Simulation summary

- La8AgGa2 [P-1, #2], Vac_Ga[0] defect, supercell of 33 atoms: r²SCAN DOS near EF (about ±0.4 eV) 1.121 states/eV per atom
- Mg4Au2In [R-3m]: rev-vdW-DF2 DOS near EF (about ±0.2 eV) 0.357 states/eV per atom
- Ti6Cd2P [P-62m, #189]: PET-OMat-S (machine-learned potential) average volume per atom 18 Å³/atom
- TaNbNi(0 1 0) [Fddd, #70], 4.2 Å thick film: HSE06 work function Φ 4.0 eV